Q: What does LDA give for zirconium germanate (ZrGeO$_4$) in Pmn2$_1$, #31 (+3% biaxial strain in the (100) plane, other dimensions held)?
A: The hole effective mass (harmonic mean over directions) is 1.959 m_0.